DFT results

* Ca2IrCdC (P4/mmm): DFT-PBEsol bulk modulus K 82 GPa
* WTiS3Te (P3m1): DFT-r2SCAN (remark: doubtful: it includes the strain energy of another functional's geometry) formation energy per atom -0.90 eV/atom
* ordered ZnGe0.5Si0.5P2 (I-4): PBEsol+D3(BJ) theoretical minimum direct energy gap 1.310 eV
* Y3InO (Pm-3m): DFT (LDA) volume per atom 20.2 Å³/atom
* MgHf2C (P63/mmc): DFT-r2SCAN average DOS within approximately ±0.2 eV of the Fermi level 0.560 states/eV per atom
* TiZn2Si (P4/mmm): SOGGA volume per atom 13.7 Å³/atom
* Mn5Fe (P-62m): DFT-HSE06 average DOS within approximately ±0.2 eV of the Fermi level 0.770 states/eV per atom
* ZrRuSe (F-43m), on the lattice of ZrRuTe: DFT-r2SCAN (remark: without LO-TO splitting) highest Γ-point phonon frequency 172 cm^-1
* Cs3TlF4 (R3m), (0001) biaxial strain, ε = -1%: DFT-HSE06 (remark: without LO-TO splitting) highest Γ-point phonon frequency 200 cm^-1
* YScSn (P4/nmm): DFT-PBEsol basal-plane ρλ 22.06 10⁻¹⁶ Ω m², ρ0λ along c 27.71 10⁻¹⁶ Ω m², Poisson's ratio νH in the Hill approximation 0.261, longitudinal sound velocity vl (polycrystalline) 4.729 km s⁻¹, polycrystalline shear wave velocity 2.688 km s⁻¹, Debye temperature from elastic constants 302.0 K
* ordered AuGaTe0.5Se1.5 (C2): DFT-HSE06 volume per atom 25.9 Å³/atom
* Ag2InScSe3S (P1): r2SCAN-L electron effective mass 0.34 m₀
* MoVN (P3m1): MACE-MPA-0 (machine-learned potential) formation energy per atom -0.53 eV/atom
* AuGeP (R3m): DFT-HSE06 theoretical band gap Eg 0.00 eV
* Na2MoO2S2 (C2/c): DFT-r2SCAN electron effective mass 1.58 m₀
* zircon-type HfSiO4: r2SCAN+D3(BJ) orientationally averaged electronic relative permittivity εr,∞ 3.705, zero-frequency electronic refractive index (directional average) 1.925, birefringence n∥ − n⊥ relative to the optic axis 0.051; vs experiment: HfSiO4 (phase not stated): electronic permittivity = 3.8